DFT results

ordered Hf0.5Ti0.5Br4 in P2 by SevenNet-l3i5+D3(BJ) (machine-learned potential) -> bulk elastic modulus 12 GPa
Ru3Co5 in Pmm2 by PBE (remark: doubtful: it includes the strain energy of another functional's geometry) -> formation enthalpy 0.3 eV per atom
MnNiPI in P3m1 by PBEsol -> density of states within about 0.2 eV of the Fermi energy 0.548 states/eV per atom, average Fermi velocity 2.955 10⁵ m/s, spin polarization P close to the Fermi level 52.91 %, max. atomic spin moment m_s 3.368 μB
ordered W0.4Mo0.6 in C2/m, [001] axis strained uniaxially by -1% by r2SCAN -> density of states within about 0.2 eV of the Fermi energy 0.514 states/eV per atom, E(ε) − E(0) 1.658 meV per atom, axial stress under uniaxial loading (tensile positive) -3.331 GPa
PZT 50/50 (Pb2ZrTiO6) in Pmm2 by PBE -> calculated electronic band gap 2.3 eV
PdSiC in F-43m by PET-OMat-S (machine-learned potential) -> formation enthalpy 1.1 eV per atom
AgFeF4 in Cmmm, [100] axis strained uniaxially by -0.5% by PBE+U -> max. atomic spin moment m_s 4.277 μB, E(ε) − E(0) 0.118 meV per atom, axial stress under uniaxial loading (tensile positive) -0.426 GPa
MgAl2SiO6 in P-3m1 by GW (G₀W₀@PBEsol) -> calculated direct band gap 4.046 eV